tetragonal TiNb4W2Zn (P4mm, tetragonal); r2SCAN; ΔH_f 0.0 eV/atom